Computed values

- Sn8GePb7 [P-4], at 0.5 GPa: r²SCAN density of states within about 0.4 eV of the Fermi level 0.162 states/eV per atom
- Cs₃NbO₄ [Imm2, #44], ε_biax = -0.75% in the (001) plane: GGA-PBEsol volume 25.2 Å³ per atom